PBEsol ΔSCF on r2SCAN+rVV10 geometries predicts that a Hf atom (bonded to 4 Br, and to 3 Cu of the surface) of intact adsorbed HfBr4 on bare Cu(111) (coverage 1.14 per nm²) (remark: not checked against measurements; less sure for a transition metal in a compound) has a work-function-corrected Hf 4f7/2 binding energy shift vs. Hf with 4 bonded Br neighbours in HfBr4 vapour (Φ of the adsorbate-free surface added) of -2.86 eV.